Calculated properties

## H-terminated Si(111) (one H per surface Si atom), etch step (*Si)Ge(OH)3 + HCl(g) → *SiH + GeCl(OH)3(g) (HCl breaking the last Ge-Si back bond), supercell cross-section 1.15 nm²
r²SCAN+rVV10 results
length of the newly formed Si–H bond in the product: 1.50 Å